| formula | symmetry | case | method | result |
|---|---|---|---|---|
| InSb | - | (001) biaxial strain, ε = -1.5% | revTPSS | strain energy Es 3.411 meV/atom; average in-plane normal stress (+ tensile, − compressive) -0.877 GPa |
| monoclinic ordered Sn0.5Si0.5O2 | Pc, monoclinic | (001) biaxial strain, ε = +1% | r2SCAN | strain energy Es 0.313 meV/atom; average in-plane normal stress (+ tensile, − compressive) 0.678 GPa |
| orthorhombic ZnHg2Te3 | Imm2, orthorhombic | -1.5% [100] uniaxial strain | Stillinger-Weber (force field) | strain energy Es 1.125 meV/atom; uniaxial stress σ (positive in tension) -0.734 GPa |
| orthorhombic tridymite (SiO2) | C222_1, orthorhombic | (100) biaxial strain, ε = -0.8% | non-SCC DFTB (tight binding) | strain energy Es 0.539 meV/atom; average in-plane normal stress (+ tensile, − compressive) -0.776 GPa |
| hexagonal CdTe | - | -1.5% [0001] uniaxial strain | PBE+D3(BJ) | strain energy Es 1.183 meV/atom; uniaxial stress σ (positive in tension) -0.757 GPa |
| trigonal Be2CaCS | P3m1, trigonal | (0001) biaxial strain, ε = +1.2% | PBE | strain energy Es 2.428 meV/atom; average in-plane normal stress (+ tensile, − compressive) 2.519 GPa |
| TiSiO4 | Cmmm | +0.8% biaxial strain in the (001) plane | PBE | strain energy Es 1.302 meV/atom; average in-plane normal stress (+ tensile, − compressive) 3.119 GPa |
| HfSe2 | P21/c | +2% biaxial strain in the (100) plane, other dimensions held | r2SCAN | strain energy Es 10.21 meV/atom; average in-plane normal stress (+ tensile, − compressive) 3.383 GPa |
| beta-Ga2Se3 | - | (100) biaxial strain, ε = -1.5% | PET-MAD-S 1.6 (machine-learned potential) | strain energy Es 3.135 meV/atom; average in-plane normal stress (+ tensile, − compressive) -1.379 GPa |
| orthorhombic ordered Ta0.5Nb0.5RuCo | Imm2, orthorhombic | -1% [010] uniaxial strain | MACE-MPA-0 (machine-learned potential) | strain energy Es 1.043 meV/atom; uniaxial stress σ (positive in tension) -2.316 GPa |
| tetragonal ordered Mg0.5Hg0.5S | P-4m2, tetragonal | (001) biaxial strain, ε = -1.2% | PET-MAD-S 1.6 (machine-learned potential) | strain energy Es 0.961 meV/atom; average in-plane normal stress (+ tensile, − compressive) -0.530 GPa |
| trigonal InAg | P3m1, trigonal | biaxially strained by +2.4% in the (0001) plane, cell otherwise fixed | PBEsol | strain energy Es 9.215 meV/atom; average in-plane normal stress (+ tensile, − compressive) 2.847 GPa |
| trigonal ordered HgS0.25Se0.25Te0.5 | P3m1, trigonal | +2.4% [0001] uniaxial strain | Stillinger-Weber (force field) | strain energy Es 2.857 meV/atom; uniaxial stress σ (positive in tension) 1.288 GPa |
| rhombohedral NbLiO3 | R3c, rhombohedral | +2.4% [11-20] uniaxial strain | PBE | strain energy Es 2.763 meV/atom; uniaxial stress σ (positive in tension) 3.340 GPa |
| orthorhombic SnTe | Cmcm, orthorhombic | -1.5% strain along the [100] axis, no transverse cell relaxation | rev-vdW-DF2 | strain energy Es 1.728 meV/atom; uniaxial stress σ (positive in tension) -1.143 GPa |
| CdZnSeTe | R3m | -3.6% biaxial strain in the (10-10) plane | PET-OMat-S (machine-learned potential) | strain energy Es 18.86 meV/atom; average in-plane normal stress (+ tensile, − compressive) -2.882 GPa |
| rhombohedral ordered Ga0.6Al0.4Sb | R3m, rhombohedral | (0001) biaxial strain, ε = +1.5% | PBE | strain energy Es 4.147 meV/atom; average in-plane normal stress (+ tensile, − compressive) 1.482 GPa |
| rhombohedral ordered Ga0.5Al0.5P0.5Sb0.5 | R3m, rhombohedral | (10-10) biaxial strain, ε = +1.5% | PET-OMat-S (machine-learned potential) | strain energy Es 4.030 meV/atom; average in-plane normal stress (+ tensile, − compressive) 1.699 GPa |
| rhombohedral ordered GaP0.6As0.4 | R3m, rhombohedral | +0.5% [0001] uniaxial strain | PBEsol | strain energy Es 0.203 meV/atom; uniaxial stress σ (positive in tension) 0.738 GPa |
| monoclinic ordered Cd0.25Zn0.75O | Pm, monoclinic | (001) biaxial strain, ε = -1.5% | PET-MAD-S 1.6 (machine-learned potential) | strain energy Es 2.699 meV/atom; average in-plane normal stress (+ tensile, − compressive) -2.227 GPa |
| cubic ordered CdTe0.75Se0.25 | P-43m, cubic | (111) biaxial strain, ε = +3% | LDA | strain energy Es 13.38 meV/atom; average in-plane normal stress (+ tensile, − compressive) 2.295 GPa |
| orthorhombic Ga2AsCl | Pmn2_1, orthorhombic | (001) biaxial strain, ε = +2% | PET-MAD-S 1.6 (machine-learned potential) | strain energy Es 2.611 meV/atom; average in-plane normal stress (+ tensile, − compressive) 0.755 GPa |
| tetragonal Cr2WTiC2 | P4mm, tetragonal | +1.5% strain along the [110] axis, no transverse cell relaxation | PET-MAD-S 1.6 (machine-learned potential) | strain energy Es 3.707 meV/atom; uniaxial stress σ (positive in tension) 7.254 GPa |
| monoclinic ordered CoGe0.5Si0.5 | P2_1, monoclinic | -1.5% [100] uniaxial strain | r2SCAN | strain energy Es 2.156 meV/atom; uniaxial stress σ (positive in tension) -4.150 GPa |